First-principles data

S4 Sn1 V1 (Imma, no. 74)
functional: HSE06 hybrid DFT
average DOS within approximately ±0.4 eV of the Fermi level: 0.116 states/eV per atom
electron spin polarization in an energy window around E_F: 65.51 %
maximum local spin moment: 1.110 μB

Mg2AuAg (Fm-3m), Li substituting for Mg, 1 in 16
functional: HSE06 hybrid DFT
average DOS within approximately ±0.4 eV of the Fermi level: 0.236 states/eV per atom

La4 Mg3 Y1 (P4/mmm, no. 123), Sr_{Y} center, 1-in-4 replacement
functional: r2SCAN+D3(BJ)-ATM
average DOS within approximately ±0.4 eV of the Fermi level: 1.122 states/eV per atom

Lu1 Pd2 Si2 (I4/mmm, no. 139), V_{Si}^0 center, simulation box of 25 atoms
functional: optB88-vdW
average DOS within approximately ±0.4 eV of the Fermi level: 0.502 states/eV per atom

C3 Hf3 N1 Zr1 (Cm, no. 8), V_{C}^0 center (site 3 of 6), simulation box of 48 atoms
functional: MS0
average DOS within approximately ±0.4 eV of the Fermi level: 0.177 states/eV per atom

HfTiSe3Te (P21/m), Ta substituting for Ti, 1 in 4
functional: rVV10
average DOS within approximately ±0.4 eV of the Fermi level: 0.465 states/eV per atom

MgLa2 (I4/mmm)
functional: HSE06 hybrid DFT
average DOS within approximately ±0.4 eV of the Fermi level: 0.990 states/eV per atom

Pd3 Rh1 Te6 (R3, no. 146), Fe_{Pd} center (site 2 of 3), 1-in-12 replacement
functional: vdW-DF2
remark: doubtful
average DOS within approximately ±0.4 eV of the Fermi level: 0.534 states/eV per atom

Fe1 Ni1 Pt2 (P4/mmm, no. 123)
functional: optB88-vdW
average DOS within approximately ±0.4 eV of the Fermi level: 1.025 states/eV per atom
electron spin polarization in an energy window around E_F: -51.85 %
maximum local spin moment: 3.086 μB

Ge1 Ni1 Os1 Si3 Y2 (Pm, no. 6)
functional: GGA-PBEsol
average DOS within approximately ±0.4 eV of the Fermi level: 0.470 states/eV per atom
excess enthalpy over a mechanical mixture of Amm2 Y2OsNiGe4 and Amm2 Y2OsNiSi4: -27.07 meV/atom

B1 Mg1 Rh3 (Pm-3m, no. 221), V_{B}^0 center, simulation box of 35 atoms
functional: GGA-PBEsol
average DOS within approximately ±0.4 eV of the Fermi level: 0.863 states/eV per atom

In5 Mg1 Ni1 (P4/mmm, no. 123), V_{In}^0 center (11-fold site), simulation box of 28 atoms
functional: vdW-DF3-opt2
average DOS within approximately ±0.4 eV of the Fermi level: 0.459 states/eV per atom

Fe3 Sn1 (P63/mmc, no. 194)
functional: r2SCAN meta-GGA
average DOS within approximately ±0.4 eV of the Fermi level: 0.520 states/eV per atom
electron spin polarization in an energy window around E_F: -27.40 %
maximum local spin moment: 2.641 μB
measured: ordered moment 2.27 μB (D0_19, for Fe, 77 K)

Ag3 In3 Zn1 (P63/mmc, no. 194), Ga_{Zn} center, 1-in-4 replacement
functional: HSEsol
average DOS within approximately ±0.4 eV of the Fermi level: 0.291 states/eV per atom

Mg1 Rh4 Se8 (F-43m, no. 216)
functional: GGA-PBEsol
average DOS within approximately ±0.4 eV of the Fermi level: 0.617 states/eV per atom
C11: 60.63 GPa
C12: 47.21 GPa
C44: -13.43 GPa

Ir1 La8 Pt5 (I-4, no. 82)
functional: GGA-PBEsol
average DOS within approximately ±0.4 eV of the Fermi level: 0.870 states/eV per atom